Computed values

Formula  Symmetry  System  Method  Remark  Result
gas-phase dissociative ionization e⁻ + MoO2(acac) → MoO(acac)⁺ + O + 2 e⁻  -  acac: acetylacetonato  PBE0-D3(BJ)//ωB97X-D3(BJ)  not checked against measurements  thermochemical threshold energy at 0 K 12.79 eV
amorphous hydrogenated silicon nitride (SiN:H) with 20 atomic percent hydrogen (simulation cell Si<sub>44</sub>N<sub>62</sub>H<sub>26</sub>)  -  one H2O molecule, bottleneck aperture in one simulation box, ringed by 9 Si and 9 N atoms, centered 1.7 Å from the closest atom of the empty glass, 1.36 Å H-to-H closest contact  PBE0-D3(BJ) on r²SCAN+rVV10 geometries  not checked against measurements; the glass is a bond-switching model; for the intact gas, which may also react with the glass  barrier to permeation (highest point of the easiest path through the glass, relative to the free gas) 0.22 eV; barrier to diffusion (highest point of the easiest path through the glass, relative to the lowest site) 0.88 eV
a-Si<sub>3</sub>N<sub>4</sub> surface bearing 4.3 NH<sub>2</sub> groups and 4.3 NH groups per nm²  -  reaction N-H* + WCl5 → N-WCl4* + HCl, 1.16 nm² periodic slab model  HSE06-D3(BJ)//r²SCAN+rVV10  r2SCAN+rVV10 missed its lab check on barriers; its edge-sharing tetrahedra may be unusually reactive; one patch of a glass that a learned potential made; other bonds change too; the slab has a lower form  transition-state energy (relative to the separated reactants) -1.77 eV
PdBe12  I4/mmm  r2SCAN structure  r²SCAN with spin–orbit coupling  -  mean Fermi velocity 6.71 ×10⁵ m/s
PhSH adsorbed on Si(100)-(2×1), with one OH and one H on each dimer, and every OH on the same side of the row  -  molecularly adsorbed at 0.85 per nm²  r²SCAN+rVV10  -  deformation energy of the surface 0.11 eV; deformation energy of the adsorbate 0.02 eV; interaction energy of the deformed adsorbate and surface -0.76 eV; nonlocal dispersion term of the adsorption energy -0.32 eV
amorphous ternary oxide containing gallium and zinc in a mole ratio of 1 to 5  -  Zn atom (neighbours O at 1.85, 1.96, 2.09 and 2.13 Å; nearest metal Zn at 2.80 Å; 5.38 Å from the defect) at an O vacancy (charge +1; the missing O was bonded to 4 Zn; nearest metals Zn at 1.8 Å, Zn at 1.9 Å, Zn at 2.0 Å, Zn at 2.4 Å and Zn at 3.1 Å)  r²SCAN  a learned potential made the glass; this form is never the stable one in HSE06  net s spin on the atom (in its PAW sphere) 0.003 electrons; net p spin on the atom (in its PAW sphere) 0.002 electrons; net d spin on the atom (in its PAW sphere) 0.002 electrons
reaction of H<sub>3</sub>O⁺(aq) with the SiO<sub>2</sub> model cluster Si(OH)<sub>2</sub>F-OSi(OH)<sub>3</sub> that hydrolyzes the Si–O bond  -  extra explicit waters: 3, etchant: 1 M, mechanism: associative  ωB97M-V/SMD//B3LYP-D4  this method missed its lab check; probably too high, as the hydronium must stay beside the bond  Gibbs energy of the reactant complex relative to the separated reactants (25 °C) 25.9 kJ/mol; Gibbs energy of the first transition state relative to the separated reactants (Si-O forms, 25 °C) 63.6 kJ/mol; Gibbs energy of the first intermediate relative to the separated reactants (adduct, 25 °C) 57.0 kJ/mol; Gibbs energy of the second intermediate relative to the separated reactants (adduct, 25 °C) 80.8 kJ/mol; Gibbs energy of the third intermediate relative to the separated reactants (adduct, 25 °C) 77.6 kJ/mol; Gibbs energy of the product complex relative to the separated reactants (25 °C) 51.7 kJ/mol
Al  Fm-3m  off-center S on Al's site  LAK + defect scattering theory  -  residual resistivity in the dilute limit 4.92 μΩ cm per at.%
4H-SiC  P63mc  La on Si's site, 4H polytype, quasi-cubic (k) Si site, charge -1, no free-carrier scattering, 1e20 defects/cm³  r²SCAN + T-matrix and Boltzmann transport  this method missed its lab check on dopants that give free carriers; the defect's scattering is probably a little low  mean phonon-defect scattering rate (2 THz) 7.5 ns⁻¹; mean phonon-defect scattering rate (3 THz) 960 ns⁻¹; mean phonon-defect scattering rate (4 THz) 120 ns⁻¹; mean phonon-defect scattering rate (6 THz) 65 ns⁻¹; mean phonon-defect scattering rate (8 THz) 110 ns⁻¹; mean phonon-defect scattering rate (12 THz) 100 ns⁻¹
monoclinic HfO2  P21/c  Co on Hf's site, in its lowest form at each charge  HSE06  the supercell may bias an open shell's anisotropy; not checked against measurements  change in formation energy at a hydrostatic volume change of -1.5% (charge -2, Fermi level at the valence band top) 57 meV; change in formation energy at a hydrostatic volume change of +1.5% (charge -2, Fermi level at the valence band top) -30 meV; change in formation energy at -2% biaxial strain in the (001) plane (charge -2, Fermi level at the valence band top) 170 meV; change in formation energy at +2% biaxial strain in the (001) plane (charge -2, Fermi level at the valence band top) -144 meV; change in formation energy at -1% strain under uniaxial stress along [100] (charge -2, Fermi level at the valence band top) 89 meV; change in formation energy at +1% strain under uniaxial stress along [100] (charge -2, Fermi level at the valence band top) -88 meV
zinc-blende GeSi  -  Ru at an interstitial site (Ru<sub>i</sub>), using elemental reference phases for the atomic chemical potentials  r²SCAN with HSE06 band edges  a lower state may be missing; not checked against measurements  formation energy with Fermi level in mid gap 1.99 eV; most stable charge with Fermi level in mid gap 0.00 e
α-quartz SiO2  P3221  Ir on Si's site, net spin 2 μB at charge +1 and 3 μB at charge 0, in a metastable form at charge +1  HSE06  -  mass-weighted displacement ΔQ between the charge states (+1/0) 3.95 amu^½ Å; largest displacement of an atom between the charge states (+1/0) 0.32 Å
pristine GaN(10-10)  -  etch step (*N)2(*NCl)GaCl → the surface without it + GaCl(g) (GaCl leaving; once the site has reacted with 1 Cl2), lateral cell size: 0.99 nm²  HSE06-D3(BJ)//r²SCAN+rVV10  not checked against measurements; the product is barely a minimum  desorption energy of the gaseous product 3.54 eV
non-crystalline In-Hf oxide with In and Hf in a 5:1 molar ratio  -  -  DD-RSH-CAM (Thomas-Fermi range)  a learned potential made the glass; not checked against measurements; this method's gaps are too wide, to judge by measurements on In-Ga-Zn oxides; larger cells give narrower gaps  calculated gap with tail states 3.86 eV
a-In–Ga–Zn–O with cation ratio In:Ga:Zn = 1:3:6  -  Zn atom (bonded to 4 O; 3.41 Å from the defect) at an O vacancy (charge +2; the missing O was bonded to 1 In and 2 Zn; nearest metals In at 2.1 Å, Zn at 2.3 Å, Zn at 3.0 Å, Ga at 3.3 Å and Zn at 3.4 Å)  HSE06 on r²SCAN geometries  such values missed their lab check; a learned potential made the glass  quadrupole coupling C_Q of ⁶⁷Zn 35.9 MHz
tetragonal Al<sub>2</sub>Cu  I4/mcm  migration of the H interstitial, at the highest-energy transition state for diffusion along [001], H coordinated by 4 Al  r²SCAN  -  Bader charge of H -1.24 e; Bader volume of H 8.9 Å³